Calculated properties

antipolar orthorhombic (Pbca) Hf0.5Zr0.5O2 with Er on 6.25% of the cation sites and compensating vacancies on 1.56% of the O sites, clamped to the polar phase's (001) plane at +2% biaxial strain, in its own lowest orientation, one quasi-random Hf15Zr15Er2O63 cell by DFT (PBEsol) (remark: not checked against measurements) → short lattice constant of the pseudocubic cell 4.946 Å, intermediate pseudocubic lattice parameter 5.150 Å, longest edge of the pseudocubic cell 5.357 Å
monoclinic HfO2 (P21/c), Sc on Hf's site next to interstitial H, charge -1, spin 1/2, about C1 symmetry, nucleus: Hf with 7 O at 2.04 to 2.26 Å, 5.79 Å from the atom with the most spin by DD-PBE0 on HSE06 geometries (remark: this charge is never the stable one) → Voronoi spin population of the atom 0.011 electrons
single tungsten adatom at the B-type step edge, with its triangular microfacet, on ruthenium (0001) by DFT (PBEsol) (remark: the same calculation in r2SCAN+rVV10 missed its lab check on barriers; the adatom is metastable, as it's lower once it enters or rearranges the surface) → upper-terrace diffusion barrier (hopping) 0.621 eV, Ed for hopping along the lower side of the step edge 0.870 eV, energy barrier for an adatom at the upper step edge to hop down to the lower terrace 1.218 eV, Ehrlich–Schwöbel barrier via hopping (saddle-point energy at the step minus that on the terrace) 0.793 eV, Eex for descent of the step (from the upper edge) 0.522 eV, Ehrlich-Schwoebel (ES) barrier, exchange mechanism, as descent saddle minus terrace saddle 0.097 eV
wurtzite AlN (P63mc, hexagonal), Ge_Al–Sc_Al pair, charge 0, spin 1/2, about C1 symmetry, nucleus: Al with 4 N at 1.88 to 1.90 Å, 5.23 Å from the atom with the most spin by hybrid DFT (HSE06) (remark: this charge is never the stable one) → ²⁷Al nuclear quadrupole coupling constant (NQCC) 1.81 MHz, electric field gradient asymmetry parameter 0.48, Voronoi spin population of the atom 0.004 electrons, l = 0 projected spin population in the atom's PAW sphere 0.002 electrons, p-orbital spin population in the atom's PAW sphere 0.001 electrons
the gas-phase ligand exchange Nb((CH3)3CN)(N(CH3)2)3 + SiH2I2 → Nb((CH3)3CN)(N(CH3)2)2I + SiH2IN(CH3)2 by ωB97X-D3(BJ) → reacting Nb-N bond length in reactant 1 2.00 Å, first-reactant Mayer bond order for the Nb–N bond that undergoes reaction 0.85, Hirshfeld atomic charge on niobium in reactant 1 0.78 e, r(Si-I) for the reacting bond of reactant 2 2.41 Å, Mayer bond order (MBO) of the reactive Si–I bond in the second reactant 1.18, Hirshfeld charge on Si in the second reactant 0.24 e
clean Co(0001) single-crystal surface, ordered monolayer of the carboxylic acid C12H25NO2 (R-COOH → RCOO* + ½ H2, R = 11-aminoundecyl), molecules packed at 5.44 per nm², 2 to a cell by r²SCAN+rVV10 on rev-vdW-DF2 geometries (remark: not checked against measurements; uncertain by about 0.2 μB) → FM slab spin moment difference, coated minus uncoated 0.2 μB per molecule
CH3CH2I* dissociation to C2H5* + I* on I/Mo(110) with an initial coverage of 5.3 I atoms/nm², 1.12 nm² of surface per periodic cell by RPBE//rev-vdW-DF2 (remark: any barrier to entering the layer is left out) → ETS relative to the gas-phase reactant 1.30 eV
bare GaN(10-10), surface N atom (bonded to H and 3 Ga; level with the adsorbate-free surface's top heavy atom) beside reacted hexafluoroacetylacetone (enol) (split into C5HF6O2 (on Ga and N) and H (on N)), coverage 1.01 per nm² by HSE06 ΔSCF on r²SCAN+rVV10 geometries (remark: its lab check passed, but had no case like this; other products may be lower) → N 1s core-level binding energy (CLBE, from the surface's pre-adsorption vacuum level, aligned to one measured peak) 403.07 eV, XPS chemical shift of N 1s from the substrate component 1.28 eV
amorphous In-Ga-Zn oxide (In:Ga:Zn = 2:3:1), random O atom, defect-free by LAK with a full core hole on r²SCAN geometries (remark: such values missed their lab check; a learned potential made the glass) → O K-edge XAS onset energy averaged over 64 sites (at a cross section of 0.25 Mb, broadened by 1 eV, aligned to the experimental ZnO peak) 532.20 eV, lowest O K-edge XAS onset energy among 64 sites (at a cross section of 0.25 Mb, broadened by 1 eV, aligned to the experimental ZnO peak) 530.43 eV, O K-edge onset (σ = 0.25 Mb, 1 eV broadening, calibrated to expt. ZnO peak, max. of 64 sites) 533.35 eV, 1σ(E_onset) for O K-edge absorption over 64 sites 0.51 eV, site-averaged oxygen K-edge X-ray absorption onset for the 7 atoms bound to 2 gallium and 1 zinc (taken at 0.25 Mb after 1 eV broadening and calibration to the experimental peak of ZnO) 532.42 eV, site-averaged oxygen K-edge X-ray absorption onset for the 3 atoms bound to 2 gallium and 2 zinc (taken at 0.25 Mb after 1 eV broadening and calibration to the experimental peak of ZnO) 532.67 eV
amorphous InGaZnO_x (In/Ga/Zn molar ratio 3/2/1), In atom (bonded to 6 O; 3.49 Å from the defect) at an O vacancy holding one H (charge +1; as H on metal; the missing O was bonded to 1 In, 2 Ga and 1 Zn; nearest metals Ga at 1.9 Å, In at 2.4 Å, Zn at 2.5 Å, Ga at 2.6 Å and Ga at 3.5 Å) by DFT (r2SCAN) (remark: such values missed their lab check, which had only other elements; a learned potential made the glass; the sign means little, as η is near 1) → ¹¹⁵In NQCC (C_Q) -177 MHz, quadrupolar asymmetry parameter ηQ 0.92
the reaction Al(CH3)* → Al* + CH3* on Al-terminated Al3Ti(110) precovered with 5.7 Al(CH3) per nm², 1.4 nm² cell by harmonic transition-state theory on optB88-vdW//rev-vdW-DF2 (remark: the same calculation in rev-vdW-DF2 missed its lab check on clean surfaces' barriers; the layer rearranges into a lower form than its reference; the layer has a lower arrangement that the search missed; the barrier may be too high, as the path starts above the reactants' lowest state; the saddle has no imaginary mode on a rigid slab; the search may have missed a lower arrangement of the layer) → log10 of the reverse rate constant in s⁻¹ at 300 °C, per site at unit coverages 6.9
non-polar orthorhombic (Pbcn) HfO2 with Sc on 6.25% of the cation sites and compensating vacancies on 1.56% of the O sites, clamped to the polar phase's (111) plane at +3% biaxial strain, in its own lowest orientation, one quasi-random Hf30Sc2O63 cell by r²SCAN+rVV10 → average Bader charge of Sc 2.12 e, average Bader charge of Hf 2.74 e, average Bader charge of O -1.37 e
a single Pd adatom at a B step (with a triangular microfacet) of Rh(111) by r²SCAN+rVV10 (remark: this method missed its lab check on barriers; the slab's magnetism may be an artefact) → upper-terrace diffusion barrier (hopping) 0.146 eV, Ed for hopping along the lower side of the step edge 0.578 eV, energy barrier for an adatom at the upper step edge to hop down to the lower terrace 0.605 eV, Ehrlich–Schwöbel barrier via hopping (saddle-point energy at the step minus that on the terrace) 0.519 eV, Eex for descent of the step (from the upper edge) 0.567 eV, Ehrlich-Schwoebel (ES) barrier, exchange mechanism, as descent saddle minus terrace saddle 0.480 eV
amorphous SiO2 with a surface OH density of 4.1 nm⁻², band of the Si-O stretch of OH bonded to Si (mixed with the motion of the slab's own bonds; the lower in wavenumber of 2 such; 4 modes per cell) at the reacting site before the step O-H* + SiMe3(NMe2) → O-SiMe2(NMe2)* + CH4, cell covering 1.5 square nanometres by DFT (PBEsol) (remark: not checked against measurements; one small patch, and a learned potential made the glass; rough, from few k-points) → IIR per cell (in-plane, x + y) 580 km/mol
TiN(111) with NH adsorbed at 100% of the lattice positions that the next N atoms would occupy, Xe atom (no bond to the surface) of reacted XeF2 (split into Xe (with no bond to the surface) and 2 × F (on Ti)), 1.08 nm⁻² coverage by r²SCAN ΔSCF on r²SCAN+rVV10 geometries (remark: not checked against measurements; an idealized termination; other products may be lower; the hole is probably overscreened in this small cell) → XPS chemical shift of Xe 3d5/2 vs. Xe bonded to 2 F in XeF2(g) (adsorbate-free surface work function added) -5.36 eV, final-state (FS) term of the Xe 3d5/2 CLS (ref. Xe bound to 2 F in XeF2 gas, adsorbate-free surface WF added) -1.04 eV
F_i in a-In-Ga-Zn-O (In:Ga:Zn = 1:3:2), site where it relaxes to a fluoride ion in charge state -1, F coordinated to two Ga atoms at 1.97 and 2.20 Å, EF at the CBM, relative to ½F2 by DFT (r2SCAN) (remark: a learned potential made the glass; not checked against measurements; one site in one model) → formation energy of the defect in the -1 charge state -3.13 eV
Ta(ads) on Al3Ta(110) (Al termination, I precoverage 2.9 nm⁻²), 1.4 nm² of surface per periodic cell by r²SCAN+rVV10//rev-vdW-DF2 (remark: the same calculation in rev-vdW-DF2 missed its lab check on clean surfaces; an adsorbed state may be short-lived) → E_form relative to bulk Ta 0.86 eV, change in adsorbate binding energy from the clean surface (positive = weakened, negative = strengthened) -1.55 eV
bare (110) face of GaP, reaction As (adatom) + P (top layer) → As (top layer) + P (adatom) (incorporation of an adatom), calculated in a cell of 1.25 square nanometers by HSE06-D3(BJ)//r²SCAN+rVV10 (remark: not checked against measurements) → incorporation energy, negative if favourable 0.17 eV
Si dangling bond (backed by two Si and one O) with As in place of the Si near the interface of HfO2/SiO2 on Si(001), 0.5 Å deep in Si, interface 4, bottom Si(001)/SiO2 interface by hybrid DFT (HSE06) (remark: one site in one model; not checked against measurements) → passivation reaction energy (negative if exothermic) exchanging atoms with grey As and Si (Fermi level at mid-gap of Si) -0.13 eV
clean (100) facet of the cubic polymorph of TaN (distorted structure), C atom (bonded to H and 2 C, and to Ta of the surface; C-C 1.49 Å, C-surface Ta 2.29 Å; one of 2 alike) of intact adsorbed benzene, 0.65 nm⁻² coverage by RPBE ΔSCF on r²SCAN+rVV10 geometries (remark: its lab check passed, but had no case like this; the thin slab distorts; the surface is metastable, as it has a lower form; the slab is probably too thin, so it may be 0.4 eV off) → BE(C 1s) relative to the Fermi edge with single-line experimental calibration 284.18 eV
an O vacancy with added N near the interface of amorphous HfO2 on amorphous SiO2, 0.3 Å into the amorphous HfO2 from interface 1 by HISS (remark: one site in one model; a lower structure may be missing; not checked against measurements) → ΔE_pass relative to N2 molecules, EF at mid-gap of a-HfO2 (negative = exothermic) -0.09 eV, reaction energy of passivation by NH3 with release of 3/2 H2, Fermi level at midgap of amorphous HfO2 (negative = exothermic) 1.13 eV
reaction Si2H6* → 2 SiH3* on Ni/Si-terminated NiSi(111) precovered with 1.9 Me-amd per nm², 1.54 nm² cell, Me-amd: N,N'-dimethylacetamidinate by RPBE//rev-vdW-DF2 (remark: the search may have missed a lower arrangement of the layer; the barrier may be far too high, as the top wasn't joined to the reactant; getting through the layer probably has a higher barrier; no saddle, as the path falls straight to the products) → E_max of the proposed path vs. gas-phase reactant 1.01 eV
diamond cubic Si, B_Si–Co_i pair, charge 0, C3v symmetry, local vibrational mode: the highest of 2, mainly a stretch of Si-B by RPBE at r²SCAN's lattice → harmonic frequency calculated in the 64-atom host supercell with one k-point 680 cm-1
bare Si0.5Ge0.5(100) slab with surface dimers buckled in a p(2 × 2) pattern, O atom (bonded to Mo, and to Si of the surface) of intact adsorbed MoO2Cl2, 0.82 nm⁻² coverage by r²SCAN on r²SCAN+rVV10 geometries (remark: one random arrangement of the alloy; at best metastable, as a reacted form is lower; less sure, as electrons probably drifted into a level that the hole pulls down) → Bader charge of O with the core hole (hole charge included) -0.82 e, extra electrons in the adsorbate's Bader volumes with the core hole relative to the ground state (overestimate of charge transfer) 0.47